Simulation summary

Crystal & Symmetry & Method & Remark & Formation enthalpy [eV atom⁻¹] \\
\hline
h-YInO$_3$ & - & N12 & doubtful: it includes the strain energy of another functional's geometry & -2.57 \\
Ba3Ta4O12 & Im-3m & HSE06 & - & -3.01 \\
RbKAgAs & P21/m & vdW-DF & doubtful: it includes the strain energy of another functional's geometry & -0.49 \\
Pb$_3$Se$_2$Te & No. 10 & PBEsol & - & -0.47 \\